{"compound": "freestanding (111)-oriented HfO2 thin film 2 cation layers thick, cut from the ferroelectric orthorhombic Pca2_1 phase", "system": "c as the polar axis, uptake of 4 H2O per surface in a 45 Å² cell", "method": "HSE06 on r²SCAN+rVV10 geometries", "remark": "this method missed its lab check; some molecules are loosely bound and turn easily; sensitive to the arrangement of H; the k-mesh can miss a band edge", "ionisation energy I from bulk E_v at the surface with positive bound charge [eV]": 6.38, "ionisation energy from the bulk band edge (polarisation's negative face) [eV]": 6.83}
{"compound": "t-Hf0.5Zr0.5O2 (001) slab in vacuum (P42/nmc, 6 cation layers)", "system": "orientation referred to a 3.6 Å × 3.6 Å × 5.2 Å cell, cation planes alternately Hf and Zr, 1 surface O replaced 1:1 with NH per 26 Å² on each face", "method": "r²SCAN+rVV10", "remark": "not checked against measurements; sensitive to the arrangement of H; the k-mesh can miss a band edge", "mean IE of the two faces [eV]": 5.80, "E_vac − E_CBM averaged over both faces [eV]": 2.58, "theoretical VBM–CBM gap (counting any surface states) [eV]": 3.22}
{"compound": "t-ZrO2 (110) slab in vacuum (P42/nmc, 6 cation layers)", "system": "planes indexed in a 3.6 × 3.6 × 5.2 Å lattice, strained by +3% along both in-plane axes, bare surfaces, constrained to retain its symmetry", "method": "HSE06 on r²SCAN+rVV10 geometries", "remark": "this method missed its lab check; keeps its phase only while its symmetry is held; the k-mesh can miss a band edge", "ionisation potential from the bulk valence band maximum averaged over the two faces [eV]": 8.53}